First-principles data

Compound, Symmetry, System, Functional, Average DOS within approximately ±0.2 eV of the Fermi level [states/eV per atom]
Hf-Ir-Pd compound HfIrPd, "Cmcm, orthorhombic", -, HISS, 0.380
Ru4Pd4Ni, I4/mmm, +1% uniaxial strain along [001], AM05, 1.499